Simulation summary

an α-In2Se3-type monolayer of GaInTe3 (Te-Ga-Te-In-Te from the bottom) (the polar form is the one with its fourfold metal below, in the reversed form with its fourfold metal above, on the polar form's lattice) was studied in r2SCAN+rVV10 (remark: not checked against measurements; the reversed form is unstable), where its VBM vs. upper vacuum level (at 0.36 of Γ→M) equals -4.818 eV and its conduction band minimum at M relative to the top vacuum level equals -4.311 eV.
Within rev-vdW-DF2, a single GaSe-type InS layer on a single SnSe2 layer in parallel orientation and AbC AbbA registry (sites lettered from the bottom, anions in capitals, strained to a common lattice) (remark: not checked against measurements) is found to have a valence band maximum with respect to the top-surface vacuum level of -6.201 eV and an E_CBM − E_vac (top side) of -5.472 eV.
Within rev-vdW-DF2 with spin-orbit coupling, a 5-layer stack of InSe in AbbA BccB AbbA CaaC AbbA stacking (sites lettered from the bottom, anions in capitals) (remark: not checked against measurements) is found to have an E_VBM relative to the top-surface vacuum level, at k = Γ + 0.12(K − Γ) of -5.559 eV, a contribution of layer 1 from the bottom to the valence band maximum of 12 %, a contribution of layer 2 from the bottom to the valence band maximum of 24 %, a contribution of layer 3 from the bottom to the valence band maximum of 30 %, a contribution of layer 4 from the bottom to the valence band maximum of 24 % and a contribution of layer 5 from the bottom to the valence band maximum of 11 %.
Within rev-vdW-DF2 with spin-orbit coupling, a bilayer of PtSSe (Se-Pt-S from the bottom) on H-MoTe2 in AbA BaC stacking (sites lettered from the bottom, anions in capitals, strained to a common lattice) (remark: not checked against measurements) is found to have a valence band edge Ev(K) relative to the vacuum above the top surface of -5.902 eV, a contribution of layer 1 from the bottom to the valence band maximum of 98 %, a contribution of layer 2 from the bottom to the valence band maximum of 2 %, a vacuum-aligned CBM at fractional position 0.70 along Γ→K (top-side vacuum reference) of -5.166 eV, a proportion of the conduction-band-edge state localised in layer 1 from the bottom of 16 % and a proportion of the conduction-band-edge state localised in layer 2 from the bottom of 84 %.